| Formula | Space group | Case | Functional | Remark | Result |
|---|---|---|---|---|---|
| gaseous V(iPr)Cl3 | - | name: trichloro(isopropyl)vanadium | CCSD(T)//ωB97X-D3(BJ) | not checked against measurements | EA_v 2.61 eV; AEA 3.08 eV |
| clean rutile SnO2(110) | - | N atom (in C9H17HfN2; bonded to 2 C and Hf; N-C 1.41 to 1.44 Å, N-Hf 2.12 Å) of reacted HfCp(NMe2)3 (split into C9H17HfN2 (on O) and C2H6N (on Sn)), adsorbed at an areal density of 0.78/nm² | HSE06 ΔSCF on r2SCAN+rVV10 geometries | not checked against measurements; other products may be lower | N 1s core-level shift (CLS) vs. N bonded to 2 C and Hf in gas-phase CpHf(NMe2)3, averaged over 3 such atoms 1.02 eV |
| wurtzite GaN | P63mc | Ca on Ga's site next to S on N's site, net spin 1 μB at charge +1 and 0 μB at charge 0 | HISS | such barriers missed their lab check, and real ones can be far lower | classical electron capture barrier at charge +1 from the configuration coordinate diagram 2.37 eV; classical barrier for hole capture at charge state 0 (configuration-coordinate diagram) 0.00 eV; Marcus barrier for hole capture in charge state 0 0.00 eV |
| (110)-oriented silicon in which every top surface atom carries one H atom | - | etch step (*Si)(*SiH)2SiBr + H2O(g) → (*Si)(*SiH)SiBr(OH) + *SiH2 (H2O breaking the Si-Si chain bond), 1.25 nm² surface cell | transition-state theory on r2SCAN+rVV10 | this method missed its lab check on barriers | log10 of the elementary-step rate per free surface site in s⁻¹ from the gas at p = 1 Torr and T = 25 °C -33.6; log10 of the elementary-step rate per free surface site in s⁻¹ from the gas at p = 1 Torr and T = 250 °C -18.2; log10 of the elementary-step rate per free surface site in s⁻¹ from the gas at p = 1 Torr and T = 600 °C -9.8; log10 of the forward rate constant (s⁻¹) at 25 °C, starting from the adsorbed reactant -28.0; log10 of the forward rate constant (s⁻¹) at 250 °C, starting from the adsorbed reactant -11.7 |
| a-InGaZnO (In:Ga:Zn = 2:1:1) | - | O atom (neighbours Ga at 1.89 Å (which has 5 O), Zn at 2.10 Å (5 O), In at 2.16 Å (5 O), In at 2.37 Å (6 O)), defect-free quenched configuration #5, spectral broadening 1 eV, measured ZnO peak used as the energy calibration standard | LAK with a full core hole on r2SCAN geometries | not checked against measurements; a learned potential made the glass | cross section at the 1st of 3 maxima in the O K-edge NEXAFS spectrum 0.87 Mb; σ_abs at O K-edge peak 2 of 3 0.80 Mb; oxygen K-edge X-ray absorption cross section at peak 3 of 3 0.73 Mb |
| aqueous-phase Si–Ge bond scission by HF + H3O⁺ in the SiGe model cluster SiH(OH)2-GeH3 | - | explicit solvation by 3 extra waters, 1 molar etchant in preassociated form, associative channel | PBE0-D3(BJ)/SMD//B3LYP-D4 | this method missed its lab check; in ωB97M-V/SMD it lies below a neighboring minimum, so is no barrier from that side | Gibbs energy ΔG of transition state 3 (involving 2 hydrogen transfers) at 25 °C referenced to the reactants at infinite separation 52.8 kJ/mol |
| amorphous In-Ga-Zn oxide (In:Ga:Zn = 4:2:3) | - | Zn atom (bonded to 4 O; 3.86 Å from the defect) at interstitial H (charge +1; as a hydroxyl; nearest metals In at 2.6 Å, In at 2.7 Å, In at 2.8 Å, In at 2.9 Å and Ga at 3.1 Å) | HSE06 on r2SCAN geometries | such values missed their lab check; a learned potential made the glass | C_Q (e²qQ/h) of ⁶⁷Zn 9.4 MHz |
| reaction 5 TiCpCl3(g) + 24 SiH2Cl2(g) → Ti5Si3(s) + 5 CpH(g) + 21 SiHCl3(g) + 11 H2(g) | - | - | optB88-vdW//rev-vdW-DF2 | this method missed its lab check, putting depositions too far uphill | electronic energy of reaction 6.16 eV; reaction free energy at 200 °C with each gas at 1 bar 2.45 eV; reaction free energy at 300 °C with each gas at 1 bar 1.76 eV; reaction free energy at 400 °C with each gas at 1 bar 1.06 eV |